Simulation summary

At the r2SCAN level, Zn-Si codoped zincblende Al$_{0.67}$Sc$_{0.33}$N with 2.08% and 2.08% of the cations replaced, respectively (stress-free, one quasi-random Al30Sc16SiZnN48 cell) (remark: not checked against measurements) shows a unit-cell dimension a of 4.537 Å. At the r2SCAN level, polar orthorhombic (Pca21) HfO2 with La on 3.12% of the cation sites and P on 3.12% of the cation sites (stress-free, one quasi-random Hf30LaPO64 cell) (remark: not checked against measurements) shows a unit-cell dimension a of 5.271 Å, a cell length b of 5.046 Å and a c lattice parameter of 5.097 Å.